Computed values

formula	symmetry	case	method	remark	result
CaCo2Ga3	Cmcm	(110) surface, ending in Ga over Ca	r2SCAN	-	local moment on the cobalt atoms nearest the surface 1.42 μ_B
AgCrF7	Pnma	(010) surface, ending in 2 F over AgCrF3	r2SCAN	-	local moment on the silver atoms nearest the surface 0.44 μ_B; local moment on the chromium atoms nearest the surface 0.85 μ_B
RbGdS2	R-3m	(10-11) slab, terminated by a half-occupied layer of Rb, with S beneath	r2SCAN+rVV10	-	local moment on the gadolinium atoms nearest the surface 6.96 μ_B
Gd3MnI3	P2_1/m	(100) slab, I-terminated, with I and Gd beneath	r2SCAN+rVV10	-	local moment on the gadolinium atoms nearest the surface 7.36 μ_B; local moment on the manganese atoms nearest the surface 3.42 μ_B
Ce3Si2S8Br	C2/c	(20-1) slab, S-terminated, with S, S and S beneath	r2SCAN	-	local moment on the cerium atoms nearest the surface 1.00 μ_B
Ba4HfRu3O12	R-3m	(01-12) surface, ending in BaO over BaO2	r2SCAN	-	local moment on the ruthenium atoms nearest the surface 0.85 μ_B
RbVBr3	P6_3cm	(10-10) slab, terminated by a half-occupied layer of Br, with RbVBr beneath	r2SCAN+U+rVV10	-	local moment on the vanadium atoms nearest the surface 2.52 μ_B
SrZnNi(PO4)2	P-1	(01-1) surface, ending in 2 O over O	r2SCAN+U	-	local moment on the nickel atoms nearest the surface 1.68 μ_B
CaAgGe2O6	C2/c	(110) surface, ending in O over Ca	r2SCAN	-	local moment on the silver atoms nearest the surface 0.42 μ_B
HfFe4Al8	I4/mmm	(110) slab, terminated by a half-occupied layer of Fe, with 2 Al beneath	r2SCAN	-	local moment on the iron atoms nearest the surface 2.69 μ_B
Heusler Co2TiAl	-	(100) slab, terminated by a half-occupied layer of Co, with TiAl beneath	r2SCAN	-	local moment on the cobalt atoms nearest the surface 1.42 μ_B
BaPt2O6	P-31m	(10-12) slab, terminated by a half-occupied layer of BaO2, with O beneath	r2SCAN	-	local moment on the platinum atoms nearest the surface 0.31 μ_B
BaMgNiF6	P-31c	(10-10) slab, terminated by Ni (out of MgNi), with a half-occupied layer of F, a half-occupied layer of F, Mg (out of MgNi) and Ba2F4 beneath	r2SCAN+U	-	local moment on the nickel atoms nearest the surface 1.66 μ_B
V2S3	P-1	(001) slab, terminated by a half-occupied layer of S, with V, 2 S, 2 V, 2 S, V, 2 S and V beneath	r2SCAN	-	local moment on the vanadium atoms nearest the surface 0.33 μ_B
Sr2CoF6	P2_1/c	(10-2) slab, F-terminated, with F and Sr beneath	r2SCAN+U	-	local moment on the cobalt atoms nearest the surface 2.59 μ_B
DyCoC	P4_2/mmc	(001) slab, terminated by a half-occupied layer of Dy, with CoC beneath	r2SCAN	4f moments left out	local moment on the cobalt atoms nearest the surface 1.31 μ_B
La6IrO12	R-3	(11-20) slab, La-terminated, with O beneath	r2SCAN	-	local moment on the iridium atoms nearest the surface 1.11 μ_B
O3-type NaTiS2	-	(0001) slab, terminated by a half-occupied layer of Na, with S beneath	r2SCAN	-	local moment on the titanium atoms nearest the surface 0.72 μ_B
NaVSe2	R-3m	(11-26) slab, Se-terminated, with NaV beneath	r2SCAN	-	local moment on the vanadium atoms nearest the surface 1.29 μ_B
MgFeAlO4	P4_122	(100) slab, terminated by a half-occupied layer of Fe, with 2 O beneath	r2SCAN+U	-	local moment on the iron atoms nearest the surface 3.63 μ_B
UTeS	Pnma	(101) surface, ending in Te over U	r2SCAN	-	local moment on the uranium atoms nearest the surface 1.89 μ_B
Ti4NiIr3	I4/mmm	(101) surface, ending in half a plane of Ni over Ti	r2SCAN	-	local moment on the nickel atoms nearest the surface 0.02 μ_B
EuAuIn4	Cmcm	(010) slab, terminated by a half-occupied layer of In, with In beneath	r2SCAN	-	local moment on the europium atoms nearest the surface 6.95 μ_B
C15 GdAl2	-	(100) slab, terminated by a half-occupied layer of Gd, with 2 Al beneath	r2SCAN	-	local moment on the gadolinium atoms nearest the surface 7.44 μ_B